a-SiO2 (4.1 OH/nm²), N atom (in C8H26N4Zr; bonded to 2 C and Zr; one of 2 alike) of reacted Zr(NMe2)4 (turned into C8H26N4Zr (with H2 from the slab, on O)), coverage 0.69 per nm²; r2SCAN ΔSCF on r2SCAN+rVV10 geometries (remark: not checked against measurements; one small patch, and a learned potential made the glass; the surface is metastable, as it has a lower form; other products may be lower); N 1s core-level shift relative to N bonded to 2 C and Zr in gas-phase Zr(NMe2)4: 0.48 eV; ΔEB(N 1s), initial-state part (vs. N bound to 2 C and Zr in gas-phase Zr(NMe2)4): 1.11 eV; final-state (screening) part of the N 1s shift (relative to N bonded to 2 C and Zr in gaseous Zr(NMe2)4): -0.63 eV
bare Si(100), with buckled dimers (p(2×2)), band of the umbrella of CH3 bonded to N (mixed with the antisymmetric deformation of CH3 bonded to Si; 2 modes per cell) at the reacting site after the step SiMe3(NMe2) → SiMe3* + NMe2*, 1.2 nm² cell; r2SCAN+rVV10 (remark: the product may have lower forms); intensity-weighted mean harmonic frequency: 1454 cm-1; harmonic freq. (deuterated, H → D): 1120 cm-1
inward diffusion of O at the Si-terminated NiSi2(111) surface, 2.0 O atoms/nm², from its most stable site up to 2.58 Å deep to that 2.58 to 5.16 Å deep; BEEF-vdW + harmonic transition-state theory on rescaled rev-vdW-DF2 geometries and vibrations (remark: not checked against measurements); log10 k (k in s⁻¹) at 200 °C: 0.4; log10 k (k in s⁻¹) at 300 °C: 2.6; log10 k (k in s⁻¹) at 400 °C: 4.1
InGaZnO4 (amorphous, low density, 4.75 g/cm³), Ga atom (bonded to 4 O; 3.64 Å from the defect) at an O vacancy holding two H (charge 0; as two H on metals; the missing O was bonded to 1 Ga and 2 Zn; nearest metals Ga at 1.8 Å, Zn at 2.0 Å, Zn at 2.8 Å, In at 2.9 Å and Ga at 3.7 Å); r2SCAN meta-GGA (remark: not checked against measurements; a learned potential made the glass; with the core hole its sign may differ); initial-state ΔBE(Ga 1s) vs. the Ga mean in the defect-free film: -0.73 eV; Ga 1s binding energy shift in the initial-state approximation, relative to the same atom without the defect: -0.20 eV
In-Ga-O in the amorphous phase (In:Ga at. ratio 1:2), O atom (bonded to 3 Ga at 1.88 to 1.94 Å), defect-free, quenched sample 1; r2SCAN with semicore states (remark: such values missed their lab check; a learned potential made the glass); ¹⁷O quadrupole coupling constant (C_Q): 6.47 MHz
amorphous Si3N4 with 4.3 NH2 and 4.3 NH per nm², RuO4 adsorbed on a full inhibitor layer of CF3COOH (bound by CF3COOH + NH2* → C2O2F3* + NH3; 3.4 per nm²), less one molecule per cell,, 1.16 nm² cell; transition-state theory on optB88-vdW//r2SCAN+rVV10 (remark: not checked against measurements; one patch of a glass that a learned potential made; the slab has a lower form; with estimated vibrations); activation energy of non-dissociative desorption at 250 °C (Arrhenius): 0.53 eV; log10 of the molecular desorption rate constant in s⁻¹ at 150 °C: 9.0; log10 of the molecular desorption rate constant in s⁻¹ at 250 °C: 10.3; log10 of the molecular desorption rate constant in s⁻¹ at 350 °C: 11.1
Ni(EtCp)2 adsorbed on Al/Ni-terminated NiAl(110) precovered with 12.2 Al per nm², 1.64 nm² cell; rev-vdW-DF2; nearest surface Al distance from adsorbate C: 2.05 Å; d_max(C-C) within the adsorbate: 1.55 Å; longest nickel-carbon bond length in the adsorbate: 2.16 Å
the 180° domain wall on (11-20) in wurtzite Zn0.500Mg0.500O, the armchair inversion boundary, one random arrangement of 240 sites; HSE06 on r2SCAN+rVV10 geometries (remark: not checked against measurements); wall energy: 147 mJ/m²; mean barrier for uniform one-step translation of the domain wall without kinks or nuclei: 122 mJ/m²
reactant-complex minimum on the gas-phase potential energy surface for the addition MoO2F2 + CH3OH → Mo(OHCH2O)(OH)F2, singlet; PBE0-D3(BJ)//ωB97X-D3(BJ) (remark: not checked against measurements); enthalpy minus the summed enthalpies of the isolated reactants, all at 298 K: -55.2 kJ/mol
bond-breaking step MoO2Cl2* → MoOCl2* + O* on oxygen-precovered molybdenum (321), 10.8 O nm⁻², 1.11 nm² cell; harmonic transition-state theory on RPBE//rev-vdW-DF2 (remark: the layer rearranges into a higher form than its reference, and a lower one may exist; an adsorbed state may be short-lived; the barrier may be far too high, as the path may not begin at the reactant's lowest pose; the saddle has no imaginary mode on a rigid slab; an earlier saddle may be higher; may be too fast, as any rise to the separated fragments isn't counted); log10 k_fwd (s⁻¹) at 200 °C: 8.0; log10 k_fwd (s⁻¹) at 300 °C: 8.9; log10 k_fwd (s⁻¹) at 400 °C: 9.5
H_O (one H on an O site) in amorphous In-Ga-Zn oxide with In:Ga:Zn = 4:2:3, mean over 3 sites with 1 In + 1 Ga + 2 Zn around the site; HSE06 hybrid DFT (remark: a learned potential made the glass; not checked against measurements; in r2SCAN it would probably ionise first at some sites); smallest single-jump barrier for metal-bonded H to form a hydroxyl group, charge state +1: 1.36 eV
gas-phase reaction WPhF5 → WF5 + Ph; ωB97M(2)//PBE0-D3(BJ) (remark: not checked against measurements); bond dissociation energy at 298 K (as an enthalpy): 249.9 kJ/mol
β-SiC, Pd atom occupying a C lattice site (Pd_{C}), with the pure elements as reservoirs; rev-vdW-DF2 with HSE06 band edges (remark: not converged with the cell's size; not checked against measurements); midgap formation energy: 3.51 eV; ground-state defect charge for EF − EV = Eg/2: 2 e
amorphous HfF4, reaction Hf(C2H5)* + F* + Zn(C2H5)2(g) → Hf(C2H5)2* + ZnF(C2H5)(g) at a top Hf atom (originally bonded to 6 F), 1.39 nm² cell; RPBE//r2SCAN+rVV10 (remark: not checked against measurements; one site of one small amorphous model); energy change on ligand uptake: 1.56 eV
initially bare monoclinic HfO2(-111), then modified (O replaced by 2 F: 0.8 per nm²), recoil ejection of HfF from the surface, kick along the outward normal to the group HfF as a whole with ligands that it shared with its neighbours, which has 5 Hf-O, 1 Hf-F and 1 F-Hf bonds to the surface and whose Hf lies 1.23 Å below the highest atom, 1.31 nm² cell at 0 K; r2SCAN+rVV10 on r2SCAN geometries (remark: not checked against measurements); single-point removal energy of neutral HfF with no geometry optimization: 22.27 eV
gaseous pyridine⁺, doublet, cation of: pyridine; ωB97X-D3(BJ); lowest net charge of one CH group from Hirshfeld population analysis: 0.13 e; most positive Hirshfeld charge on a single CH group: 0.25 e; stockholder (Hirshfeld) charge on N: 0.10 e; lowest Hirshfeld spin population among the CH groups: -0.02; maximum Hirshfeld spin population on a single CH group: 0.08; Hirshfeld atomic spin population of nitrogen: 0.71
rutile TiO2 (P4_2/mnm), vacant O site (Va_{O}), charge +1, spin 1/2, about Cs symmetry, nucleus: Ti with 6 O at 1.99 to 2.05 Å, with the most spin; DD-PBE0 on HSE06 geometries (remark: not checked against measurements; the defect's images may have set the spin's place; its structure isn't quite that of the measured centre); e²qQ/h of ⁴⁷Ti: 26.9 MHz
In-Zn-O in the amorphous phase (In:Zn at. ratio 1:1), O atom (bonded to 1 In and 2 Zn; to 1 In and 3 Zn without the defect; 2.35 Å from the defect) at interstitial H (charge -1; as a hydroxyl; nearest metals In at 2.6 Å, In at 2.7 Å, In at 2.7 Å, Zn at 2.9 Å and Zn at 3.1 Å); r2SCAN meta-GGA (remark: such values missed their lab check; a learned potential made the glass; metals trap two of the electrons, and in HSE06 such forms are almost never as stable as charge +1; includes a lasting rearrangement of the glass); ¹⁷O quadrupole coupling constant (C_Q): -4.27 MHz; quadrupole asymmetry parameter η: 0.81
Pt(111) (clean surface), Cl atom (bonded to 3 Pt of the surface) of reacted SiMe3Cl (split into C3H9Si (on Pt) and Cl (on Pt)), coverage 0.94 per nm²; RPBE ΔSCF on r2SCAN+rVV10 geometries (remark: its lab check passed, but had no case like this; other products may be lower); Fermi-referenced Cl 2p3/2 XPS binding energy calibrated to a single measured peak: 198.52 eV
gas-phase elimination of an atomic iodine anion from NbI4⁻ to leave NbI3; ωB97M-V//ωB97X-D3(BJ) (remark: not checked against measurements); energy change on dissociation at 0 K: 2.87 eV
L12 Pt3Ga (Pm-3m), r2SCAN structure; r2SCAN meta-GGA (remark: the lattice has imaginary phonons at 295 K in one or more functionals); resistivity–mean free path product, constant-λ approximation: 11.2 ×10⁻¹⁶ Ω m²
GaEt3 adsorbed on Ru(0001), with a quarter layer of O in hcp hollows (2×2), coverage 0.99 per nm², intact; r2SCAN+rVV10 (remark: not checked against measurements; at best metastable, as a reacted form is lower in r2SCAN+rVV10); adsorption energy (negative if bound): -2.08 eV
HfZrO4 (Cmmm), B atom occupying a Zr lattice site (B_{Zr}); HSE06 hybrid DFT (remark: not checked against measurements); maximum stable charge state: 3 e; lower end of the stable charge-state range: -1 e
adsorbed H2O + adsorbed I → adsorbed HI + adsorbed OH on Si-terminated Mo3Si(110); RPBE//rev-vdW-DF2; E_act vs. separately adsorbed reactants: 0.91 eV
α-Al2O3 (R-3c), interstitial C, net spin 0 μB at charge 0 and 1 μB at charge -1; HSE06 hybrid DFT (remark: a lower electronic state was found; such values missed their lab check); 0 K emission peak width (FWHM) for capture of a CBM electron by the 0 charge state: 0.72 eV; emission FWHM at 0 K for hole capture in charge state -1: 0.75 eV
InP (F-43m), ordered alloy with C on 1 of 8 P sites, neutral In8P7C cell of symmetry F-43m, in tension along [111], other stresses relaxed; DFT (PBEsol); true tensile stress σ at ε = 15%: 12.1 GPa; true tensile stress σ at ε = 15.6%: 12.1 GPa; true tensile stress σ at ε = 16.2%: 12.0 GPa; true tensile stress σ at ε = 16.9%: 11.9 GPa; true tensile stress σ at ε = 17.5%: 11.3 GPa
polar orthorhombic (Pca21) HfO2 with Y on 12.5% of the cation sites and Nb on 12.5% of the cation sites, stress-free, one quasi-random Hf24Y4Nb4O64 cell, uniform polarization reversal with oxygen crossing the cation planes, through Pbcm; r2SCAN+rVV10; mean distance moved by the anions relative to the cations: 0.698 Å; effective anion charge averaged over the switching path: -2.03 e
SrPtIn4 (Cmcm), r2SCAN structure, axes a < c < b; r2SCAN + SOC; resistivity–mean free path product for transport along a, constant-λ approximation: 14.4 ×10⁻¹⁶ Ω m²; ρ₀λ product along b (constant mean free path approximation): 26.1 ×10⁻¹⁶ Ω m²; c-axis ρ₀λ figure of merit in the constant-mean-free-path approximation: 20.7 ×10⁻¹⁶ Ω m²; ρλ product (constant mean free path, from the direction-averaged conductivity): 19.2 ×10⁻¹⁶ Ω m²
pristine (100) surface of TiN, reaction [C2H6N]* + Ru(tmm)(CO)3 → [C2H6N]Ru(tmm)(CO)2* + CO (Ru(tmm)(CO)3 = tricarbonyl(trimethylenemethane)ruthenium) at a full inhibitor layer of bis(dimethylamino)dimethylsilane (bound by SiMe2(NMe2)2 → SiC4H12N* + C2H6N*; 1.1 per nm²), 1.78 nm² cell, gas at 10 Pa; transition-state theory on rev-vdW-DF2//r2SCAN+rVV10 (remark: not checked against measurements; its electronic state is in doubt; other bonds change too; with estimated vibrations); log10(k_−1/s⁻¹) for the reverse step at 250 °C: 10.5; EA (Arrhenius) for volatile product desorption at 250 °C: 0.89 eV; log10 of the desorption rate constant of the gaseous product in s⁻¹ at 250 °C: 5.3
amorphous form of Ga2O3, O atom (bonded to 4 Ga; 3.00 Å from the defect) at an O vacancy holding two H (charge 0; as two H on metals; the missing O was bonded to 3 Ga; nearest metals Ga at 1.7 Å, Ga at 1.9 Å, Ga at 2.1 Å, Ga at 2.9 Å and Ga at 3.2 Å); HSE06 on r2SCAN geometries (remark: such values missed their lab check; a learned potential made the glass; the sign means little, as η is near 1); ¹⁷O quadrupole coupling constant (C_Q): 2.23 MHz
diffusive transport of chlorine along the Cu(111)/TiN(111) coincidence interface (TiN terminated by N), matched at 4:3 surface cells, rotated by 30°, TiN strained by -2.4% and -2.4%; RPBE (remark: the same calculation in r2SCAN missed its lab check; an idealized interface); segregation energy referenced to the solute's lowest-energy site in bulk Cu (negative values favor segregation): -0.82 eV
electron-induced heterolytic cleavage HfHF → HfF⁺ + H⁻ in the gas phase; r2SCAN-D4//ωB97X-D3(BJ) (remark: not checked against measurements); minimum energy thermochemically required for the reaction at 0 K: 9.15 eV